Computed values

The Sr_{Y} defect in Au2RhY (P4/mmm, tetragonal) (site fraction 1/8) was studied in r²SCAN (remark: doubtful), where its substitution energy equals 1.52 eV.
Within LDA, the (10-10) Cu7Ni2 surface (P-31m, trigonal) (15.0 Å thin film) is found to have a work function of 4.74 eV.